First-principles data

- OH-terminated amorphous SiO₂ (4.1 OH nm⁻²), reaction O-[C3H9Si]* + Mo(MeCp)(CO)2(NO) → O-Mo(CO)2(NO)* + [C3H9Si]MeCp (Mo(MeCp)(CO)2(NO) = dicarbonyl(methylcyclopentadienyl)(nitrosyl)molybdenum) at a full inhibitor layer of (dimethylamino)trimethylsilane (bound by SiMe3(NMe2) + H* → SiC3H9* + C2H7N; 2.8 per nm²), less one molecule per cell,, surface cell area 1.45 nm²: r²SCAN+rVV10 (remark: not checked against measurements; a higher saddle may lie on the way; an unconfirmed saddle; one patch of a glass that a learned potential made; the slab has a lower form) ΔE‡ relative to the separated reactants 2.88 eV, reaction barrier from the adsorbed state 3.59 eV
- OH-terminated hexagonal La₂O₃(0001) at a coverage of 10.0 OH nm⁻², tricarbonyl(trimethylenemethane)ruthenium adsorbed, surface cell area 1.20 nm²: transition-state theory on r²SCAN+rVV10 (remark: not checked against measurements; includes a rearrangement of the surface; the slab has a lower form; the surface has many forms, and lower ones may exist) Arrhenius activation energy of molecular desorption at 250 °C 0.65 eV, log10 of the prefactor of molecular desorption in s⁻¹ at 250 °C 17.1, lg(k_des/s⁻¹), molecular desorption, T = 150 °C 9.4, lg(k_des/s⁻¹), molecular desorption, T = 250 °C 10.9, lg(k_des/s⁻¹), molecular desorption, T = 350 °C 11.9, lg(k_des/s⁻¹), molecular desorption, T = 450 °C 12.6
- bare (0001) face of ruthenium, TiI4 adsorbed on a full inhibitor layer of butanethiol (bound by BuSH → C4H9S* + ½ H2; 5.7 per nm²), less one molecule per cell,, surface cell area 1.57 nm²: r²SCAN+rVV10 (remark: not checked against measurements; the adsorbed precursor is ionized, so this holds only at about one per cell) ΔE_ads for the molecularly adsorbed state (negative = stable) -1.19 eV
- OH-terminated amorphous TiO₂ (4.1 OH nm⁻²), tetrakis(dimethylamido)titanium adsorbed on a full inhibitor layer of acetylacetone (enol) (bound by Hacac + OH* → C5H7O2* + H2O; 2.0 per nm²), less one molecule per cell,, surface cell area 1.46 nm²: rev-vdW-DF2//r²SCAN+rVV10 (remark: not checked against measurements; one patch of a glass that a learned potential made) ΔE_ads for the molecularly adsorbed state (negative = stable) -0.73 eV
- clean a-Al₂O₃ surface, reaction Mo(PhEt)2 → Mo(PhEt)* + PhEt (Mo(PhEt)2 = bis(ethylbenzene)molybdenum), surface cell area 1.11 nm²: rev-vdW-DF2//r²SCAN+rVV10 (remark: r2SCAN+rVV10 missed its lab check on barriers; a lower path may exist; crowded by its periodic images; from a constrained structure, not a true saddle; includes a rearrangement of the surface; one patch of a glass that a learned potential made) reaction barrier from the adsorbed state 1.31 eV
- bare (110) face of tungsten, reaction MoO2(acac)2 → C10H13MoO6* + H* (by C-H scission; MoO2(acac)2 = bis(acetylacetonato)dioxomolybdenum) at a full inhibitor layer of acetylacetone (enol) (bound by Hacac → C5H7O2* + ½ H2; 2.7 per nm²), surface cell area 1.48 nm²: optB88-vdW//r²SCAN+rVV10 (remark: not checked against measurements) ΔE‡ relative to the separated reactants 0.52 eV, reaction barrier from the adsorbed state 1.59 eV, ΔE_TS, inhibited minus uninhibited surface, each at its best site 5.70 eV, energy change of reaction from isolated reactants to adsorbed products 0.19 eV
- OH-terminated amorphous HfO₂ (6.7 OH nm⁻²), 1-octanethiol adsorbed, surface cell area 2.39 nm²: transition-state theory on r²SCAN+rVV10 (remark: not checked against measurements; one patch of a glass that a learned potential made) Arrhenius activation energy of molecular desorption at 250 °C 1.42 eV, log10 of the prefactor of molecular desorption in s⁻¹ at 250 °C 19.5, lg(k_des/s⁻¹), molecular desorption, T = 150 °C 2.5, lg(k_des/s⁻¹), molecular desorption, T = 250 °C 5.8, lg(k_des/s⁻¹), molecular desorption, T = 350 °C 8.0, lg(k_des/s⁻¹), molecular desorption, T = 450 °C 9.6
- TiN(100) (clean surface), reaction NiCp2 → Ni(C5H5)* + C5H5* (NiCp2 = bis(cyclopentadienyl)nickel), surface cell area 1.16 nm²: r²SCAN+rVV10 (remark: this method missed its lab check on barriers; from a constrained structure, not a true saddle) ΔE‡ relative to the separated reactants -1.39 eV
- bare (111) face of copper, reaction Ru(EtCp)2 → C14H17Ru* + H* (by C-H scission; Ru(EtCp)2 = bis(ethylcyclopentadienyl)ruthenium) at a full inhibitor layer of butyltrihydroxysilane (bound by Si(nBu)(OH)3 → SiC4H11O3* + ½ H2; 5.4 per nm²), less one molecule per cell,, surface cell area 1.48 nm²: r²SCAN+rVV10 (remark: an unconfirmed saddle; the inhibitors move aside, over an unknown barrier; the reference layer relaxed to a lower form) d_TS(C–H), reacting atoms 1.92 Å, d_TS(H–Cu), reacting atoms 1.63 Å, d_TS(C–Cu), reacting atoms 2.18 Å
- amorphous MoO3 with 4.1 OH per nm² (a model of molybdenum's native oxide), carrying the product of O-H* + Mo(NMe2)4 → O-Mo(NMe2)3* + HNMe2, reaction Mo(NMe2)3* + H2 → MoH(NMe2)2* + HNMe2, 1.46 nm² cell: r²SCAN+rVV10 (remark: its electronic state is in doubt; one patch of a glass that a learned potential made; the precursor's own reaction is doubtful) QTAIM charge of the reacting Mo atom at the transition state 2.24 e, QTAIM charge of the reacting N atom at the transition state -1.14 e
- disordered RuO₂ adlayer on Ru(0001) with surface OH coverage of 3.8 per nm² (model of native RuOx on Ru), reaction [C6H5N]H* + Ru(EtCp)2 → [C6H5N]Ru(EtCp)* + EtCpH (Ru(EtCp)2 = bis(ethylcyclopentadienyl)ruthenium) at a full inhibitor layer of aniline (bound by aniline + OH* → C6H6N* + H2O; 3.8 per nm²), less one molecule per cell,, surface cell area 1.57 nm²: optB88-vdW//r²SCAN+rVV10 (remark: not checked against measurements; its electronic state is in doubt; one patch of a glass that a learned potential made) ΔE‡ relative to the separated reactants 1.78 eV, reaction barrier from the adsorbed state 3.33 eV, energy change of reaction from isolated reactants to adsorbed products 0.64 eV, ΔE_r for non-interacting reactants going to non-interacting products 0.64 eV
- bare (111) face of rhodium, reaction HfCl4 → HfCl3* + Cl* at a full inhibitor layer of (dimethylamino)trimethylsilane (bound by SiMe3(NMe2) → SiC5H14N* + ½ H2; 2.0 per nm²), A = 0.99 nm², P = 10 Pa: transition-state theory on optB88-vdW//r²SCAN+rVV10 (remark: not checked against measurements; from a constrained structure, not a true saddle; its electronic state is in doubt; r2SCAN+rVV10's magnetism here may be an artefact; the inhibitors move aside, over an unknown barrier; the rate leaves out the wait in a deeper state, so may be far too fast; the top may be a constrained point on the way into the layer; with estimated vibrations) log k (base 10, k in s⁻¹) for the surface reaction from the adsorbed state at 250 °C 4.9
- wurtzite CoO(0001) with 5.7 bridging OH per nm² (a model of native cobalt oxide), reaction MoO2Cl2 → MoO2Cl* + Cl* at a full inhibitor layer of 3-hexyne (bound by hexyne + H* → C6H11*; 2.8 per nm²), A = 1.40 nm², P = 10 Pa: transition-state theory on optB88-vdW//r²SCAN+rVV10 (remark: not checked against measurements; from a constrained structure, not a true saddle; the top may be a constrained point on the way into the layer; this method nearly closes the oxide's gap; with estimated vibrations) log k (base 10, k in s⁻¹) for the surface reaction from the adsorbed state at 400 °C 1.7
- Ge(100)-(2×1):H with one H per dimer atom, reaction Ge-H* + Si2H6 → Ge-SiH3* + SiH4, A = 1.28 nm², P = 10 Pa: transition-state theory on optB88-vdW//r²SCAN+rVV10 (remark: r2SCAN+rVV10 missed its lab check on sticking probabilities; other bonds change too; with estimated vibrations) log k (base 10, k in s⁻¹) for the surface reaction from the adsorbed state at 250 °C -4.0
- bare Pt(111), HfCl4 adsorbed on a full inhibitor layer of butylphosphonic acid (bound by BuPO3H2 → PC4H10O3* + ½ H2; 4.8 per nm²), less one molecule per cell,, 1.67 nm² cell: optB88-vdW//r²SCAN+rVV10 (remark: not checked against measurements; includes a rearrangement of the surface; the reference layer relaxed to a lower form) ΔE_ads for the molecularly adsorbed state (negative = stable) -2.34 eV
- Si(100)-(2×1), with one H on each dimer atom, carrying the product of Si-H* + MoCp2H2 → Si-MoH2(C5H5)* + CpH, reaction MoH2(C5H5)* + H2 → MoH3* + CpH, A = 1.18 nm², P = 10 Pa: transition-state theory on r²SCAN+rVV10 (remark: not checked against measurements; a barrierless path may exist; a higher saddle may lie on the way; the precursor's own reaction is doubtful; the product can fall back, so it assumes a further step that takes 1 s; the saddle covers only part of the step) log₁₀ of the net reaction rate per surface site (s⁻¹) at 150 °C, side reactions ignored -15.3, log₁₀ of the net reaction rate per surface site (s⁻¹) at 250 °C, side reactions ignored -14.0, log₁₀ of the net reaction rate per surface site (s⁻¹) at 350 °C, side reactions ignored -13.5, log₁₀ of the net reaction rate per surface site (s⁻¹) at 450 °C, side reactions ignored -13.1
- amorphous Si₃N₄ with surface densities of 4.3 NH₂ and 4.3 NH per nm², reaction N-H* + Hf(NMe2)4 → N-Hf(NMe2)3* + HNMe2 (Hf(NMe2)4 = tetrakis(dimethylamido)hafnium) at a full inhibitor layer of phenol (bound by phenol → C6H5O* + H*; 1.7 per nm²), less one molecule per cell,, A = 1.16 nm², P = 10 Pa: transition-state theory on ωB97M-V//r²SCAN+rVV10 (remark: not checked against measurements; its edge-sharing tetrahedra may be unusually reactive; one patch of a glass that a learned potential made; the slab has a lower form; with estimated vibrations) Arrhenius activation energy of the reaction from the adsorbed state at 250 °C 0.39 eV, log k (base 10, k in s⁻¹) for the surface reaction from the adsorbed state at 250 °C 9.3, log10 of the reverse rate constant in s⁻¹ at 250 °C 7.4, log10 of the reactive sticking probability at 250 °C -2.0
- bare C54 TiSi₂(001) surface, reaction MoO2Cl2 → MoO2Cl* + Cl* at a full inhibitor layer of butylphosphonic acid (bound by BuPO3H2 → PC4H10O3* + H*; 3.8 per nm²), less one molecule per cell,, A = 1.57 nm², P = 10 Pa: transition-state theory on rev-vdW-DF2//r²SCAN+rVV10 (remark: not checked against measurements; from a constrained structure, not a true saddle; no saddle was found; the slab has a lower form; with estimated vibrations) log₁₀ of the net reaction rate per surface site (s⁻¹) at 250 °C, side reactions ignored 4.2, log₁₀ of the net reaction rate per surface site (s⁻¹) at 400 °C, side reactions ignored 4.2, log₁₀ of the net reaction rate per surface site (s⁻¹) at 550 °C, side reactions ignored 4.1
- bare (110) face of molybdenum, reaction Ru(tmm)(CO)3 → Ru(tmm)(CO)2* + CO* (Ru(tmm)(CO)3 = tricarbonyl(trimethylenemethane)ruthenium) at a full inhibitor layer of bis(dimethylamino)dimethylsilane (bound by SiMe2(NMe2)2 → SiC6H17N2* + ½ H2; 2.0 per nm²), A = 1.54 nm², P = 10 Pa: transition-state theory on optB88-vdW//r²SCAN+rVV10 (remark: not checked against measurements; from a constrained structure, not a true saddle; the inhibitors move aside, over an unknown barrier; the rate leaves out the wait in a deeper state, so may be far too fast; the top may be a constrained point on the way into the layer; with estimated vibrations) log₁₀ of the net reaction rate per surface site (s⁻¹) at 250 °C, side reactions ignored 2.5, log₁₀ of the net reaction rate per surface site (s⁻¹) at 350 °C, side reactions ignored 1.7
- amorphous WO₃ with 4.1 × 10¹⁴ OH/cm² (model of W native oxide), reaction O-[C5H13O2Si]* + HfCl4 → O-HfCl3* + [C5H13O2Si]Cl at a full inhibitor layer of trimethoxy(propyl)silane (bound by Si(nPr)(OMe)3 + H* → SiC5H13O2* + CH4O; 2.0 per nm²), less one molecule per cell,, A = 1.46 nm², P = 10 Pa: transition-state theory on r²SCAN+rVV10 (remark: not checked against measurements; a higher saddle may lie on the way; an unconfirmed saddle; one patch of a glass that a learned potential made; with estimated vibrations) log10(ν / s⁻¹) of the reaction out of the adsorbed state at 250 °C 13.1, log k (base 10, k in s⁻¹) for the surface reaction from the adsorbed state at 250 °C -11.5
- hydroxylated monoclinic ZrO2(-111), with 4.5 bridging OH per nm², carrying the product of O-H* + MoCp2H2 → O-MoH2(C5H5)* + CpH, reaction MoH2(C5H5)* + H2 → MoH3(C5H5)* + H* (with that H on an atom that held the fragment), surface cell area 1.33 nm²: optB88-vdW//r²SCAN+rVV10 (remark: not checked against measurements; a higher saddle may lie on the way; an unconfirmed saddle) reaction barrier from the adsorbed state 0.75 eV, ΔE‡ relative to the separated reactants 0.60 eV
- amorphous InGaZnO4 with 6.9 OH per nm², tricarbonyl(trimethylenemethane)ruthenium adsorbed on a full inhibitor layer of aniline (bound by aniline + OH* → C6H6N* + H2O; 4.3 per nm²), 1.16 nm² cell: r²SCAN+rVV10 (remark: not checked against measurements; one patch of a glass that a learned potential made; the slab has a lower form) ΔE_ads for the molecularly adsorbed state (negative = stable) -0.58 eV